{"formula": "AlVSe2S2", "sg": "Pm", "case": "1 + 1 superlattice", "xc": "PBE+D3(BJ)", "mean distance from Se to its 3 nearest neighbours [Å]": 2.530, "mean distance from S to its 3 nearest neighbours [Å]": 2.338}
{"formula": "Sn2SeS", "sg": "Pmc2_1", "case": "1 + 1 superlattice", "xc": "rev-vdW-DF2", "mean distance from Se to its 3 nearest neighbours [Å]": 2.805}
{"formula": "Sn2Ge2SeSTe2", "sg": "Pm", "case": "2 + 2 superlattice", "xc": "rev-vdW-DF2", "mean distance from Se to its 3 nearest neighbours [Å]": 2.697, "mean distance from S to its 3 nearest neighbours [Å]": 2.581}
{"formula": "Zn2GeSe2S2", "sg": "Fmm2", "case": "3 + 3 superlattice", "xc": "DFT (LDA)", "mean distance from Se to its 3 nearest neighbours [Å]": 2.392}